H interstitial (H_i) near the interface, o-Hf0.5Zr0.5O2(100) on a-Al2O3, depth of 3.6 Å in amorphous Al2O3 from interface 1, 1 O neighbor(s) in charge state +1, 2 Al neighbor(s) in charge state -1 by HSE06 (remark: one site in one model; includes a wider rearrangement of the stack; this method missed its lab check) → (+1/-1) charge transition level above the VBM of orthorhombic Hf0.5Zr0.5O2 4.05 eV, (+1/-1) charge transition level relative to the o-Hf0.5Zr0.5O2 CBM, measured downward 1.51 eV, thermodynamic charge-state transition energy (+1/-1) measured from the valence band top of amorphous Al2O3 3.59 eV, E_CBM(a-Al2O3) − ε(+1/-1) 1.84 eV